formula & symmetry & method & absorption of a small sphere in water (400 to 700 nm) [μm²/μm³] & absorption of a small sphere in water (700 to 1350 nm) [μm²/μm³] \\
\hline
Sr$_2$AgZn & P4/mmm & DFT-r2SCAN & 37 & 7.7 \\